First-principles data

Task: estimate the DFT (r2SCAN) result for NbPd2 [Immm].
Answer: density of states N(E) averaged over approximately EF ± 0.4 eV 0.595 states/eV per atom

Q: What does hybrid DFT (HSE06) give for tetragonal Ti3MoCu2(110) [P4/mmm] (6.7 Å slab)?
A: The work function φ is 4.31 eV.

Q: What does DFT (r2SCAN) give for neutral Cu_Te in a sheet of Cu2TeCl6 (36-site supercell)?
A: The work function φ is 6.31 eV.

Task: estimate the HISS result for the (11-20) surface of ScCuOS [R-3m] (7.2 Å film).
Answer: electron affinity 3.27 eV

Q: What does HISS give for orthorhombic Ga4NP2As [Pmm2]?
A: The calculated widest band gap in the vicinity of the Fermi level is 1.351 eV and the calculated ε(lowest unoccupied) − ε(highest occupied) is 1.351 eV.

Task: estimate the hybrid DFT (HSE06) result for monoclinic Ag3Al7(110) [C2/m] (11.5 Å slab).
Answer: density of states N(E) averaged over approximately EF ± 0.2 eV 0.310 states/eV per atom

Task: estimate the HISS result for monoclinic BaCuSbSe3 [P21/m].
Answer: calculated minimum vertical band gap 1.625 eV

Task: estimate the r2SCAN+SOC result for neutral Va_Ta (6-fold site) in hexagonal Ta4B3Sn [P63/mmc] (48-site supercell).
Answer: density of states N(E) averaged over approximately EF ± 0.4 eV 0.267 states/eV per atom